First-principles data

According to transition-state theory on rev-vdW-DF2//r2SCAN+rVV10 (no better than guessing on published processes), the initial uptake of WCl5 with no inhibitor on clean (110) surface of molybdenum in comparison with amorphous SiO₂ bearing 4.1 OH per square nanometer (precursor supplied at 10 Pa) (remark: this method missed its lab check on sticking probabilities; first steps on ideal surfaces, not a film's selectivity; one patch of a glass that a learned potential made; the slab has a lower form; this approach missed its lab check on selectivity; uptake on Mo(110) may be too high) has a log10 of the uptake rate on Mo(110) over that on SiO2 (250 °C) of 1.3, a log10 of the uptake rate on Mo(110) over that on SiO2 (400 °C) of 2.0 and a log10 of the uptake rate on Mo(110) over that on SiO2 (550 °C) of 2.3.